compound; space group; case; method; work function [eV]
MoTi2Mg; -; (110)-oriented film, thickness ≈ 9 Å, indices referred to the ordered cell; MGGAC; 4.37
Au2Al; Cmc21; (010) surface, 8.9 Å film; HISS; 4.71